Simulation summary

compound	space group	theory	heat of formation [eV per atom]
rhombohedral Cu2 La1 Pd1	R3m	SevenNet-l3i5 (machine-learned potential)	-0.42
orthorhombic Br1 F3 Li2 Pd1	Amm2	AM05	-1.83